{"compound": "polar orthorhombic (Pca21) HfO2 with Ti on 6.25% of the cation sites", "system": "(001) film at -1% biaxial strain, one quasi-random Hf30Ti2O64 cell, uniform polarization reversal with the polar and spacer layers swapping roles", "method": "r2SCAN+rVV10", "remark": "not checked against measurements", "transition-state energy for polarization switching, relative to the initial polar state [meV per formula unit]": 85.8, "total energy change on polarization reversal with the dopant configuration frozen [meV per formula unit]": 0.0, "½ΔP on switching, c-axis component [μC cm⁻²]": 57.9}
{"compound": "SiI4 on Co/Si-terminated CoSi(100)", "method": "rev-vdW-DF2", "remark": "an adsorbate has partly split", "zero-point energy change on adsorption (ΔZPE) [eV]": -0.02, "Bader net charge Q_ads [e]": -0.53, "ΔWF on adsorption, 1.17 nm² per adsorbate [eV]": 0.19, "largest harmonic frequency of the adsorbed species [cm-1]": 265}
{"compound": "disordered RuO2 layer on Ru(0001), with 3.8 OH per nm² (a model of ruthenium's native oxide)", "system": "reaction O-H* + Ru(tmm)(CO)3 → O-Ru(CO)3(tmm·H)* (Ru(tmm)(CO)3 = tricarbonyl(trimethylenemethane)ruthenium), 1.57 nm² cell, gas at 10 Pa", "method": "transition-state theory on r2SCAN+rVV10", "remark": "this method missed its lab check on sticking probabilities; a lower path may exist; includes a change of the surface's moments; one patch of a glass that a learned potential made; the adsorbed molecule has a nearly broken bond; the product can fall back, so it assumes a further step that takes 1 s", "log₁₀ of the net reaction rate per surface site (s⁻¹) at 150 °C, side reactions ignored": -0.5, "log₁₀ of the net reaction rate per surface site (s⁻¹) at 250 °C, side reactions ignored": -1.9, "log₁₀ of the net reaction rate per surface site (s⁻¹) at 350 °C, side reactions ignored": -3.8, "log₁₀ of the net reaction rate per surface site (s⁻¹) at 450 °C, side reactions ignored": -5.2}
{"compound": "gas-phase reaction of RhCl(CO)2 with Si2H6 giving the oxidative-addition product Rh(SiH3)2Cl(CO)2", "method": "transition-state theory with Eckart tunneling on ωB97M-V//ωB97X-D3(BJ)", "remark": "this method missed its lab check on rates; in ωB97M-V at 300 °C it's limited by collisions, so only an upper bound; overstated, as the saddle lies below the reactants; may be far slower at low pressure", "common logarithm of the high-pressure limiting rate coefficient in cm³ molecule⁻¹ s⁻¹ at 100 °C": -9.5, "common logarithm of the high-pressure limiting rate coefficient in cm³ molecule⁻¹ s⁻¹ at 200 °C": -9.4, "common logarithm of the high-pressure limiting rate coefficient in cm³ molecule⁻¹ s⁻¹ at 300 °C": -9.5, "common logarithm of the high-pressure limiting rate coefficient in cm³ molecule⁻¹ s⁻¹ at 400 °C": -9.7}
{"compound": "e + SiH3(NiPr2) → NiPr2 + SiH3+ + 2e (dissociative ionization, gas phase)", "method": "PBE0-D3(BJ)//ωB97X-D3(BJ)", "remark": "not checked against measurements", "reaction threshold energy from thermochemistry at 0 K [eV]": 11.76}
{"compound": "amorphous In-Ga-Zn oxide (In:Ga:Zn = 4:1:1)", "system": "In atom (neighbours O at 2.07, 2.11, 2.12 and 2.29 Å; H at 2.40 Å; nearest metal Zn at 2.90 Å; 1.94 Å from the defect) at an O vacancy holding one H (charge 0; as H on metal; the missing O was bonded to 2 In, 1 Ga and 1 Zn; nearest metals Zn at 1.9 Å, In at 1.9 Å, Zn at 2.7 Å, In at 2.7 Å and In at 3.5 Å)", "method": "r2SCAN meta-GGA", "remark": "not checked against measurements; a learned potential made the glass; it may ionize in a larger cell; this method's Ga and In couplings were 30 to 70% too small in two measured radicals; the isotropic part lacks core polarization; this form is never the stable one in HSE06", "¹¹⁵In hyperfine tensor average (Axx + Ayy + Azz)/3 [MHz]": 1502, "¹¹⁵In hyperfine coupling tensor principal component (smallest in magnitude) [MHz]": 1450, "intermediate-magnitude principal value of the ¹¹⁵In hyperfine tensor [MHz]": 1452, "¹¹⁵In hyperfine interaction along the principal axis of strongest coupling [MHz]": 1604}
{"compound": "a-SiO2 (4.1 OH/nm²)", "system": "RuO4 adsorbed on a full inhibitor layer of pivalic acid (bound by tBuCOOH + OH* → C5H9O2* + H2O; 2.8 per nm²), 1.45 nm² cell, gas at 10 Pa", "method": "transition-state theory on r2SCAN+rVV10", "remark": "not checked against measurements; one patch of a glass that a learned potential made; the slab has a lower form; with estimated vibrations", "log₁₀ of the equilibrium fractional surface coverage of the undissociated molecule at 250 °C, reactions excluded": -6.7}
{"compound": "amorphous InGaZnO4 quenched at 3 K/ps", "system": "O atom (bonded to 2 Ga and 1 Zn; 2.48 Å from the defect) at an O vacancy holding two H (charge 0; as two H on metals; the missing O was bonded to 3 Ga; nearest metals Ga at 1.6 Å, Ga at 2.1 Å, Ga at 2.8 Å, Ga at 2.9 Å and Zn at 3.3 Å)", "method": "HSE06 on r2SCAN geometries", "remark": "such values missed their lab check; a learned potential made the glass; includes a lasting rearrangement of the glass", "¹⁷O C_Q [MHz]": -4.54}
{"compound": "bare rutile TiO2(110)", "system": "ordered monolayer of the thiol C12H26S (R-SH → RS* + H*, R = dodecyl, H* on a surface anion)", "method": "optB88-vdW on rev-vdW-DF2 geometries", "remark": "not checked against measurements; sensitive to the slab's thickness; a small difference, which magnifies errors; at one density or more, not every molecule is bonded to the surface; at one density or more, protons moved, so the layer isn't quite the equation's product", "reaction energy ΔEr per molecule inserted into the monolayer (from 3.49 to 5.23 molecules/nm², negative if downhill) [eV]": -1.6}
{"compound": "amorphous In-Ga-Zn oxide (In:Ga:Zn = 5:1:6)", "system": "O atom (bonded to 2 In and 1 Zn; to 3 In and 1 Zn without the defect; 3.27 Å from the defect) at an O vacancy (charge +2; the missing O was bonded to 1 In, 1 Ga and 1 Zn; nearest metals Zn at 2.4 Å, Ga at 2.7 Å, In at 2.8 Å, Zn at 3.2 Å and Zn at 3.3 Å)", "method": "LAK on r2SCAN geometries", "remark": "such values missed their lab check; a learned potential made the glass", "¹⁷O C_Q [MHz]": 2.88}
{"compound": "reaction Si(CH3)(OC(CH3)(CHC(CH3)(O)))* → acac* + SiCH3* on Ni(111)", "system": "acac: acetylacetonate", "method": "RPBE//rev-vdW-DF2", "remark": "not checked against measurements", "reaction energy E_rxn, non-interacting separate adsorbates [eV]": 0.24}
{"compound": "polar orthorhombic (Pca21) ZrO2 with Al on 6.25% of the cation sites and compensating vacancies on 1.56% of the O sites", "system": "(111) film at 0% biaxial strain, one quasi-random Zr30Al2O63 cell, uniform polarization reversal with the polar and spacer layers swapping roles", "method": "r2SCAN meta-GGA", "remark": "the same calculation in r2SCAN+rVV10 missed its lab check; real films switch at far lower fields", "theoretical intrinsic coercivity from the steepest slope of the polarization-reversal path, forward [MV/cm]": 4.7, "ideal coercive field from the steepest point of the switching energy profile, backward [MV/cm]": 3.0}
{"compound": "Ga adatom on free-standing 1H-MoS2 monolayer with a θ = 21.8° 5-7 tilt GB featuring Mo-Mo bonds", "method": "rev-vdW-DF2 on r2SCAN+rVV10 geometries", "remark": "the same calculation in r2SCAN+rVV10 missed its lab check", "Eb at the lowest-energy site, relative to the free atom (positive = bound) [eV]": 2.71, "transition-state energy relative to the isolated atom, for passage through the sheet [eV]": -2.13, "energy relative to an adatom on the pristine sheet at its deepest site [eV]": -1.40, "saddle-point energy for permeation through the sheet, relative to an adatom on the pristine sheet [eV]": -0.82}
{"compound": "F-covered TiN(100) at a coverage of 22.4 F atoms/nm², starting from the clean surface", "system": "removal of one surface atom as TiF4(g), 0.71 nm² cell", "method": "RPBE//r2SCAN+rVV10", "remark": "not checked against measurements; a rebuilt layer, which a real surface needn't reach; an upper bound; the slab may be too thin", "E_removal (easiest site found, any ligands from the surface) [eV]": 0.93}
{"compound": "Cl in place of an interfacial Ru atom in the RuAl(110)/Ti(0001) coincidence cell", "system": "one solute atom per 1.26 nm², matched at 10:18 surface cells, rotated by 5.3°, Ti strained by -2.2% and -4.2%", "method": "DFT (PBEsol)", "remark": "the same calculation in r2SCAN missed its lab check; an idealized interface, with no sites tried inside the Ti; a lower structure may exist; a lower, rearranged form isn't counted; the conductor would break within itself first", "ΔW_sep per solute atom (Rice-Wang), solute on the Ti fracture surface, negative for embrittlement [eV]": -4.06}
{"compound": "zinc-blende InP", "space_group": "F-43m", "system": "Sb on In's site, neutral, 1e20 defects/cm³", "method": "PBEsol (partly with r2SCAN force constants) + T-matrix and Boltzmann transport", "remark": "the same calculation in r2SCAN missed its lab check; from a small supercell, whose images affect the defect strongly; the force constants are rough", "phonon thermal conductivity at 300 K with the defect's mass mismatch but unchanged force constants [W m⁻¹ K⁻¹]": 50.3, "lattice thermal conductivity κL at 300 K including only the force-constant perturbation of the defect [W m⁻¹ K⁻¹]": 15.3}